Computed values

[PET-OMat-S (machine-learned potential)] zincblende InN: shear modulus (Hill average) = 55.38 GPa, Young's modulus (Hill average) = 144.0 GPa, elastic constant C11 = 162.9 GPa, elastic constant C12 = 98.35 GPa, elastic constant C44 = 79.49 GPa, Poisson's ratio (Hill average) = 0.300
[DFT (PBEsol)] AlCuNiCo (I-4m2): lattice constant a = 3.600 Å, lattice constant c = 6.917 Å
[DFT (LDA)] 4H-SnS2 (P63mc), sheet, 3 layers (remark: doubtful): electron affinity = 5.9 eV [expt.: SnS2 (P-3m1): electron affinity 4.2 eV]
[DFT (LDA)] Al3Ga2As5 (100) (Imm2), 6.1 Å thin film (remark: doubtful: it includes the strain energy of another functional's geometry): surface energy = 0.9 J/m²